We ran DFT-r2SCAN on the (103) surface of magnesium zinc fluoride Mg2ZnF6 [P42/mnm] and found that its surface formation energy is 0.8 J/m².